DFT results

TaNb2C3 (space group P4/nmm), (100) surface, 7.9 Å film / HSE06 (remark: doubtful) / DOS within ~0.2 eV of E$_F$ 0.243 states/eV per atom
NiSi$_2$P$_3$ (space group Imm2) / PBEsol / DOS within ~0.2 eV of E$_F$ 0.234 states/eV per atom
Co2AlSi (space group P4/mmm), (110) surface, 15.2 Å film / LDA / DOS within ~0.2 eV of E$_F$ 0.568 states/eV per atom
CoAgCu (space group C2/m), (110)-oriented surface, thickness t = 10.1 Å / r2SCAN / DOS within ~0.2 eV of E$_F$ 0.469 states/eV per atom / electron spin polarization in an energy window around E$_F$ -42.32 % / largest atomic spin magnetic moment 2.061 Bohr magnetons
Sc2InN (space group P63/mmc) / BEEF-vdW / DOS within ~0.2 eV of E$_F$ 0.574 states/eV per atom
GdPt$_2$In, (10-10) slab, about 8 Å thick, with lanthanum in place of the outermost gadolinium / r2SCAN / DOS within ~0.2 eV of E$_F$ 0.461 states/eV per atom / electron spin polarization in an energy window around E$_F$ 4.10 % / largest atomic spin magnetic moment 6.813 Bohr magnetons
Nb$_2$Co (space group I4/mcm) / r2SCAN / DOS within ~0.2 eV of E$_F$ 0.865 states/eV per atom
RuPtP (space group F-43m), (110)-oriented surface, thickness t = 15.7 Å / HSE06 (remark: doubtful) / DOS within ~0.2 eV of E$_F$ 0.342 states/eV per atom
Hf$_4$SbAsP$_2$ (space group P-6m2), (11-20)-oriented surface, thickness t = 9.3 Å / HSE06 / DOS within ~0.2 eV of E$_F$ 0.264 states/eV per atom
Sc$_4$IrCu$_2$Al (space group R-3m), (10-10)-oriented surface, thickness t = 4.0 Å / HISS / DOS within ~0.2 eV of E$_F$ 0.686 states/eV per atom
IrGe$_2$ (space group Fm-3m), (110)-oriented surface, thickness t = 4.2 Å / r2SCAN / DOS within ~0.2 eV of E$_F$ 0.455 states/eV per atom
Ru$_2$CuAl$_3$, (010) slab, t$_{film}$ ≈ 12 Å, surface ∥ parent {110}_cubic, outermost Ru → Ir / BLYP / DOS within ~0.2 eV of E$_F$ 0.356 states/eV per atom
Ti$_6$N$_2$O (space group P-31m), (10-10)-oriented surface, thickness t = 8.9 Å / r2SCAN / DOS within ~0.2 eV of E$_F$ 0.703 states/eV per atom
PtPd$_8$Sn$_2$ (space group Immm), (001)-oriented surface, thickness t = 5.9 Å / LDA (remark: doubtful) / DOS within ~0.2 eV of E$_F$ 0.849 states/eV per atom
ScFeAl$_2$ (space group P4/mmm) / PBEsol (remark: doubtful: it relaxed to a cell whose proportions differ from the given one's by over 8%) / DOS within ~0.2 eV of E$_F$ 0.833 states/eV per atom / average Fermi velocity 2.856 10⁵ m/s / electron spin polarization in an energy window around E$_F$ 18.57 % / Hill-averaged shear modulus G$_H$ 76.98 GPa / VRH Young's modulus 189.6 GPa / single-crystal elastic constant C11 194.4 GPa
CaPtGa (space group P-6m2), (11-20) surface, 4.3 Å film / HSE06 (remark: doubtful) / DOS within ~0.2 eV of E$_F$ 0.466 states/eV per atom